A two-dimensional crystal of AlBrGaP was studied in SevenNet-l3i5 (machine-learned potential) (remark: doubtful: the cell and its end members may not have kept one structure), where its ΔE_mix vs. isostructural 2D Al2PBr and 2D Ga2PBr equals -29.27 meV atom⁻¹.